Computed values

rutile TiO2 with 1 Ti replaced by Er and 1 interstitial hydrogen in a supercell of 16 formula units (lowest-energy arrangement identified, zero stress, space group P1, ideal rutile cell setting with a ≤ b) was studied in DFT-LDA (remark: not checked against measurements; the rutile cell can't hold a distortion that may lower it; undoped rutile TiO2 comes out much too soft; includes local shifts around the defects), where its average polar displacement of Ti along a equals 0.015 Å, its mean Ti polar displacement ⟨ub⟩ equals 0.013 Å and its mean Ti polar displacement along the c axis equals 0.017 Å. Within r2SCAN+rVV10, perovskite SrTiO3 with 2 Nd for Sr and 2 Al for Ti in 8 formula units (one quasi-random cell, stress-free, space group Cm, pseudocubic axes a ≤ b ≤ c) (remark: not checked against measurements; functionals disagree on whether it's polar; omits the quantum motion that keeps real SrTiO3 non-polar; includes local shifts around the defects) is found to have an average polar displacement of Ti along a of 0.010 Å, a mean Ti polar displacement ⟨ub⟩ of 0.002 Å and a mean Ti polar displacement along the c axis of 0.002 Å. Within DFT (PBEsol), an anatase cell of 16 TiO2 units with 1 Zn and 2 Sb occupying Ti positions (space group C2, fully optimized lattice, most stable atomic arrangement found, axes referred to ideal anatase with a ≤ b) (remark: not checked against measurements; includes local shifts around the defects) is found to have an average polar displacement of Ti along a of 0.011 Å, a mean Ti polar displacement ⟨ub⟩ of 0.011 Å, a mean Ti polar displacement along the c axis of 0.000 Å and a formal-charge ionic polarization of 1.8 μC cm⁻².